Calculated properties

Sc3TiAu4 (P4/mmm) by DFT (PBEsol) (remark: without LO-TO splitting) → highest-frequency Γ mode without LO–TO splitting 251 cm⁻¹